Simulation summary

Compound, Space group, System, Method, Calculated widest DOS gap near the Fermi level E_F [eV], Calculated energy separation between the highest filled and lowest empty states [eV], experiment
ordered ZnSe0.5Te0.5, No. 156, "neutral Vac_Te defect (site 3 of 4), calculated in a cell of 48 atoms", DFT-LDA, 0.297, 0.297, "undoped ZnSe0.5Te0.5 (alloy, F-43m): band gap = 2.3 eV"